Computed values

LDA run on Mo2S2SeTe (P3m1) finished: volume = 19.1 Å³ per atom